Crystal & Symmetry & Functional & E_f [eV/atom] \\
\hline
NaLi2CuHfSe4 & P-42m & PBE & -1.1 \\
Cs6O2BrI & P4/mmm & PBE+D3(BJ) & -1.4 \\